DFT results

1. BaPtPb3 (I4mm): DFT (PBEsol) (remark: without LO-TO splitting) top optical phonon 140 cm⁻¹
2. Co5 Ti3 (Cmmm, orthorhombic): DFT (PBEsol) longest distance from Co to its first shell of neighbours 2.791 Å
3. C3 Ga1 Ti4 (P6_3/mmc, hexagonal), -1% (0001) biaxial strain: DFT (PBEsol) computed band gap 0.00 eV
4. SnGeO3 (P21/m): r2SCAN+D3(BJ) (remark: doubtful: it relaxed to a cell whose proportions differ from the given one's by over 8%) volume 13.6 Å³ per atom
5. Ba1 O4 Sn3 (P-62c, hexagonal): r2SCAN meta-GGA elastic constant C13 20.41 GPa, elastic constant C33 136.8 GPa, elastic constant C44 34.22 GPa, Poisson's ratio (Hill average) 0.263, longitudinal speed of sound in a polycrystal 3.481 km/s, transverse speed of sound in a polycrystal 1.975 km/s
6. Co1 Hf1 Mn1 Pt1 (Pmmm, orthorhombic): r2SCAN-L net moment 0.96 μB per atom
7. CdCuMg2O4 (Pmm2): rev-vdW-DF2 net moment 0.08 μB per atom
8. TeOI2 (Pmmn): r2SCAN+D3(BJ) mean electron mass 0.40 electron masses
9. Ca2 Ni2 O5 (P4/mmm, tetragonal), +2.4% (110) biaxial strain: r2SCAN meta-GGA (remark: doubtful) density of states within about 0.2 eV of the Fermi level 0.442 states/eV per atom
10. NiAs-type aluminum phosphide, -1.5% (11-20) biaxial strain: HSE06 hybrid DFT volume 15.6 Å³ per atom
11. Lu3 N1 Zn1 (P4/mmm, tetragonal): WC energy of formation -0.90 eV per atom
12. C4H5BrClN3 (P-1), +4.5% biaxial strain in the (001) plane, other dimensions held: DFT-LDA computed band gap 2.41 eV
13. Ir3WO8 (Immm): DFT-LDA net moment 0.01 μB per atom
14. TiWS2Se2 (P-3m1): r2SCAN+D3(BJ)-ATM volume 20.1 Å³ per atom
15. Cd4Te3Se (P-43m), +1.6% biaxial strain in the (001) plane, other dimensions held: bond-order (force field) energy relative to the unstrained cell 4.450 meV/atom, mean in-plane stress, positive in tension 1.337 GPa
16. B4 Nb3 (Immm, orthorhombic), strained +1.5% in shear between [010] and [100]: LAK density of states within about 0.2 eV of the Fermi level 0.274 states/eV per atom
17. ordered Ba0.5Sr0.5CoO3 (P4/mmm, tetragonal), initialized in the P4/mmm phase: r2SCAN meta-GGA density of states within about 0.2 eV of the Fermi level 0.606 states/eV per atom, spin polarisation near the Fermi level -63.64 %, largest spin moment on one atom 2.312 μB
18. ordered Mg0.8Hg0.2S0.4Te0.6 (Cm, monoclinic): WC mean electron mass 0.18 electron masses
19. Ni2Te3 (R-3): r2SCAN meta-GGA density of states within about 0.2 eV of the Fermi level 0.537 states/eV per atom
20. Ba2 La1 O6 Ta1 (C2/m, monoclinic), +1% uniaxial strain parallel to [100]: r2SCAN meta-GGA (remark: doubtful) mean electron mass 0.76 electron masses
21. Bi2 Ge1 Hg1 (I-42d, tetragonal), -1.6% uniaxial strain parallel to [110]: r2SCAN meta-GGA lattice constant a 6.585 Å, lattice constant c 12.88 Å, density 8.218 g/cm³, mean distance to the nearest neighbour 2.797 Å, shortest distance from Ge to its first shell of neighbours 2.765 Å, longest distance from Ge to its first shell of neighbours 2.771 Å
22. Li2AgF3 (P-3m1), at 4.5 GPa: EV93 mean electron mass 1.21 electron masses
23. ordered Sr0.5Ca0.5Bi2O4 (Cm, monoclinic): MACE-MPA-0+D3(BJ) (machine-learned potential) lowest optical phonon at the zone centre (negative if imaginary) 34.01 cm⁻¹
24. Co2 Hf1 Mg1 (Fm-3m, cubic): HSEsol density of states within about 0.2 eV of the Fermi level 0.067 states/eV per atom